Computed values

At the LAK on r²SCAN geometries level, an O atom (bonded to 1 In, 1 Ga and 2 Zn; 2.97 Å from the defect) at an O vacancy holding two H (charge 0; as two H on metals; the missing O was bonded to 1 In, 1 Ga and 2 Zn; nearest metals Ga at 1.9 Å, Zn at 2.1 Å, Zn at 3.1 Å, In at 3.3 Å and In at 3.4 Å) in a-InGaZnO₄ (cooling rate 270 K/ps) (remark: such values missed their lab check; a learned potential made the glass; includes a lasting rearrangement of the glass; the sign means little, as η is near 1) shows an oxygen-17 quadrupolar coupling C_Q of 3.50 MHz.